Q: What does PBEsol give for Mo$_2$Se$_8$SnTi (C2/m) (uniaxial strain ∥ [001]: -3%, transverse dimensions constant)?
A: The density of states within about 0.4 eV of the Fermi level is 0.489 states/eV per atom, the energy relative to the unstrained cell is 3.922 meV/atom and the uniaxial stress, positive in tension is -2.005 GPa.

Task: estimate the PW91 result for MoN$_2$Zr (P$\bar{6}$).
Answer: density of states within about 0.4 eV of the Fermi level 0.213 states/eV per atom

Q: What does PBE+D3(BJ) give for SSeSn (P$\bar{3}$m1)?
A: The density of states within about 0.4 eV of the Fermi level is 0.392 states/eV per atom.

Q: What does PBEsol give for Ti2CN (Cmmm)?
A: The density of states within about 0.4 eV of the Fermi level is 0.301 states/eV per atom and the energy relative to the Cm order is -1.808 meV/atom.

Q: What does PBEsol give for CoMnN (Pnma)?
A: The density of states within about 0.4 eV of the Fermi level is 0.911 states/eV per atom, the spin polarisation near the Fermi level is -5.07 % and the largest spin moment on one atom is 2.234 μB.

Q: What does WC give for Al$_8$CaCo$_2$In (Cmmm)?
A: The density of states within about 0.4 eV of the Fermi level is 0.269 states/eV per atom.

Task: estimate the PW91 result for NbS$_8$TiV$_2$ (Pm).
Answer: density of states within about 0.4 eV of the Fermi level 0.422 states/eV per atom and spin polarisation near the Fermi level 55.65 %

Task: estimate the PBEsol result for Co$_4$Fe$_3$Pd$_4$Pt (Pmm2) (using the Fe$_3$Co$_4$PtNi$_4$ cell parameters).
Answer: density of states within about 0.4 eV of the Fermi level 0.830 states/eV per atom, spin polarisation near the Fermi level -25.04 % and largest spin moment on one atom 2.788 μB